First-principles data

Formula & Case & Method & Remark & Result \\
\hline
As on Ga's site near the interface of Al2O3 on cation-terminated In0.5Ga0.5As(001) & 3.1 Å into the In0.5Ga0.5As from interface 1, the upper cation-terminated (001) face of In0.5Ga0.5As against Al2O3, at a site bonded to 4 As & HSE06 & one site in one model; this method missed its lab check & Fermi level position above the In$_{0.5}$Ga$_{0.5}$As VBM where the stable charge state changes between +2 and +1 0.23 eV; E$_{CBM}$(In$_{0.5}$Ga$_{0.5}$As) − ε(+2/+1) 0.29 eV; E(+2/+1) − E$_V$, with E$_V$ of amorphous Al$_2$O$_3$ 2.61 eV; E$_{CBM}$(a-Al$_2$O$_3$) − ε(+2/+1) 2.82 eV \\
an As vacancy near the interface of pseudomorphic In0.5Ga0.5As on InP(001) & 6.6 Å into the In0.5Ga0.5As from interface 1, at a site bonded to 2 Ga + 2 In & HSE06 & one site in one model; one charge is only metastable; this method missed its lab check & Fermi level position above the In$_{0.5}$Ga$_{0.5}$As VBM where the stable charge state changes between +3 and +1 -0.26 eV; E$_{CBM}$(In$_{0.5}$Ga$_{0.5}$As) − ε(+3/+1) 0.77 eV; Fermi level position above the InP VBM where the stable charge state changes between +3 and +1 0.21 eV; E$_{CBM}$(InP) − ε(+3/+1) 1.11 eV; Fermi level position above the In$_{0.5}$Ga$_{0.5}$As VBM where the stable charge state changes between +2 and +1 -0.55 eV; E$_{CBM}$(In$_{0.5}$Ga$_{0.5}$As) − ε(+2/+1) 1.06 eV \\